Computed values

r2SCAN on HSE06 geometries run on 4H-SiC (P63mc), C_i–P_Si pair, 4H polytype, charge +1, spin 1, on the hexagonal site of Si, about Cs symmetry, nucleus: C with 1 C at 1.36 Å and 2 Si at 1.79 Å, part of the defect and with the most spin finished: atomic spin population (Voronoi partitioning) = 0.698 electrons
DD-PBE0 on HSE06 geometries run on monoclinic HfO2 (P21/c), Mn_Hf defect, charge +1, spin 2, about C1 symmetry, nucleus: Hf with 7 O at 2.04 to 2.22 Å, 3.1 Å from the atom with the most spin (remark: the ground state is unsure) finished: atomic spin population (Voronoi partitioning) = 0.003 electrons
r2SCAN on HSE06 geometries run on diamond cubic Si (Fd-3m), vacancy of Si next to interstitial F, charge -1, spin 1, about C3v symmetry, nucleus: Si with 4 Si at 2.36 to 2.37 Å, 3.91 Å from the atom with the most spin, mean of 6 alike finished: atomic spin population (Voronoi partitioning) = 0.027 electrons
DFT-HSE06 run on β-Si3N4 (P63/m), Mn on Si's site, charge -2, spin 5/2, about Cs symmetry, nucleus: Mn with 4 N at 1.97 to 1.99 Å, part of the defect and with the most spin finished: atomic spin population (Voronoi partitioning) = 4.471 electrons, site-projected net spin of s character (PAW sphere) = 0.026 electrons, atomic p spin population ρ_p (PAW sphere) = 0.078 electrons, integrated d spin density inside the atomic PAW sphere = 4.247 electrons
DD-PBE0 on HSE06 geometries run on alpha-quartz SiO2, N_O–C_O pair, charge 0, spin 1/2, about C1 symmetry, nucleus: Si with 3 O at 1.61 to 1.63 Å and 1 N at 1.76 Å, 2.94 Å from the atom with the most spin finished: atomic spin population (Voronoi partitioning) = 0.014 electrons
DD-PBE0 on HSE06 geometries run on Si2N2O (Cmc21), vacancy of N next to a vacancy of Si, charge 0, spin 1/2, about C1 symmetry, nucleus: Si with 1 O at 1.63 Å and 3 N at 1.72 to 1.73 Å, 3.71 Å from the atom with the most spin finished: atomic spin population (Voronoi partitioning) = 0.000 electrons
r2SCAN on HSE06 geometries run on rutile SnO2 (P42/mnm), Ga on Sn's site, charge 0, spin 1/2, about C2v symmetry, nucleus: Sn with 6 O at 2.05 to 2.09 Å, 3.72 Å from the atom with the most spin, mean of 2 alike finished: atomic spin population (Voronoi partitioning) = -0.001 electrons
PBEsol on HSE06 geometries run on beta-Ga2O3 (C2/m), C_O defect, charge +1, spin 1/2, on the O site with 3 Ga at a mean 1.87 Å, about Cs symmetry, nucleus: Ga with 5 O at 1.91 to 2.10 Å and 1 C at 2.27 Å, 2.27 Å from the atom with the most spin (remark: this charge is never the stable one) finished: atomic spin population (Voronoi partitioning) = 0.072 electrons
PBEsol on HSE06 geometries run on wurtzite ZnO (P63mc), F on O's site next to N on O's site, charge +1, spin 1/2, about Cs symmetry, nucleus: F with 4 Zn at 2.15 to 2.24 Å, part of the defect, 3.21 Å from the atom with the most spin finished: atomic spin population (Voronoi partitioning) = -0.002 electrons
r2SCAN on HSE06 geometries run on ordered Hf0.5Zr0.5O2 (Pc), Sb_Hf defect, polar orthorhombic phase, Hf and Zr in alternate (001) planes, charge -2, spin 1/2, about C1 symmetry, nucleus: Zr with 7 O at 2.08 to 2.29 Å, 3.33 Å from the atom with the most spin (remark: this charge is never the stable one; a lower, rearranged state exists) finished: atomic spin population (Voronoi partitioning) = 0.245 electrons
DFT-HSE06 run on hexagonal La2O3 (P-3m1), vacancy of O, charge -2, spin 1, on the O site with 4 La at a mean 2.39 Å, about C3v symmetry, nucleus: La with 6 O at 2.37 to 2.85 Å, 3.75 Å from the atom with the most spin, mean of 3 alike finished: atomic spin population (Voronoi partitioning) = 0.175 electrons, site-projected net spin of s character (PAW sphere) = 0.002 electrons, atomic p spin population ρ_p (PAW sphere) = 0.008 electrons, integrated d spin density inside the atomic PAW sphere = 0.056 electrons, N_f↑ − N_f↓ in the atom's PAW sphere = 0.012 electrons
DFT-HSE06 run on cubic diamond (C), Ti_C defect, charge -1, spin 1/2, about D2d symmetry, nucleus: Ti with 12 C at 1.85 to 2.58 Å, part of the defect and with the most spin finished: atomic spin population (Voronoi partitioning) = 0.737 electrons, site-projected net spin of s character (PAW sphere) = 0.009 electrons, atomic p spin population ρ_p (PAW sphere) = 0.003 electrons, integrated d spin density inside the atomic PAW sphere = 0.742 electrons